Formula & System & Theory & Remark & Stable charge across the gap of amorphous InGaZnO4 [e] \\
\hline
near-interface Sn_Ga in an a-HfO₂/a-InGaZnO₄ stack & distance to interface 1 = 6.2 Å, in a-InGaZnO₄, O coordination number 4 & HISS & one site in one model; shallow levels aren't counted & 1 \\
substitutional tin (Sn_Ga) with additional hydrogen near the a-Al₂O₃/a-InGaZnO₄ heterointerface & 2.5 Å from interface 2 on the amorphous InGaZnO₄ side & DFT-HSE06 & one site in one model; shallow levels aren't counted & 2 \\
N on O's site with added H near the interface of amorphous SiO2 on amorphous InGaZnO4 & 1.3 Å into the amorphous SiO2 from interface 1 & DFT-r2SCAN & one site in one model; shallow levels aren't counted & 0.00 \\